crystal  symmetry  theory  N(E) within ~0.4 eV of E_F [states/eV per atom]
Pt3AuZn4  P4/mmm  PBEsol  0.246